Calculated properties

- N2 Sc1 Ti1 in P4/mmm, No. 123, external pressure of 10 GPa: LDA density of states within about 0.2 eV of the Fermi level 0.266 states/eV per atom, mean Fermi velocity 7.035 10⁵ m/s
- HfZrTi2Si4 in Pmmm: PBE density of states within about 0.2 eV of the Fermi level 0.526 states/eV per atom